1. corundum-type Mg4Ta2O9: PBEsol electron effective mass 1.11 m_e